Simulation summary

hydroxylated tetragonal SrTiO3(001), SrO-ended, with 3.3 OH that bridge two Sr and 3.3 lattice OH per nm², etch step *Sr + *OH + HF(g) + NH3(g) → *Sr-F + H2O(g) + NH3(g) (HF turning OH into H2O, with NH3 as the proton's relay, with its F going to Sr), A = 1.21 nm² per surface cell
functional: r²SCAN+rVV10
remark: the saddle covers only a later part of the step; the saddle may be that of another motion; the surface is metastable, as it has a lower form
interatomic Sr-F distance in the activated complex (bond made by the reaction): 2.35 Å
interatomic N-H distance in the activated complex (bond made by the reaction): 1.14 Å
interatomic O-H distance in the activated complex (bond made by the reaction): 1.52 Å
r(F-H) at the TS, bond broken: 1.30 Å
r(N-H) at the TS, bond broken: 1.10 Å
r‡(O-Sr), shorter of two cleaved bonds: 2.48 Å